DFT results

Formula; Symmetry; System; Method; Theoretical bandgap [eV]
Cd₃HgSTe₃; P3m1; -1.5% uniaxial strain along [11-20]; SOGGA11-X; 2.05